We ran HSE06 ΔSCF on r2SCAN+rVV10 geometries on a surface Si atom (bonded to 4 O, and to S of the adsorbate; 1.5 Å below the adsorbate-free surface's top heavy atom) beside intact adsorbed HexSH on amorphous SiO2 after drying, with 1.4 free OH/nm² and exposed, strained Si centers (coverage 0.69 per nm²) (remark: its lab check passed, but had no case like this; one small patch, and a learned potential made the glass; the surface is metastable, as it has a lower form) and found that its binding energy E_b of the silicon 2p3/2 level with respect to the vacuum level of the surface without adsorbates (calibrated to one measured line) is 109.31 eV and its Si 2p3/2 core-level shift with respect to the substrate line is 0.46 eV.